Crystal, Case, Method, Remark, W 4f7/2 core-level binding energy relative to EF (calibrated against one experimental peak) [eV], W 4f7/2 BE shift from the substrate signal [eV]
clean W(110), "surface W atom (bonded to H and 10 W, and to 2 C of the adsorbate; 0.1 Å above the adsorbate-free surface's top heavy atom) beside reacted GaEt3 (split into C4H10Ga (on W) and C2H5 (on W)), adsorbed at a surface density of 0.88 × 10¹⁴ per cm²", RPBE ΔSCF on r²SCAN+rVV10 geometries, "its lab check passed, but had no case like this; other products may be lower", 31.40, 0.01